r2SCAN+rVV10 predicts that the ligand transfer F* + Si(CH3)3(NMe2) → NMe2* + SiF(CH3)3, which hands NMe2 to a top Zn atom (originally bonded to 5 F) on (110) surface of ZnF₂ (1.65 nm² surface cell) has a length of the newly formed N-Zn bond in the product of 2.01 Å.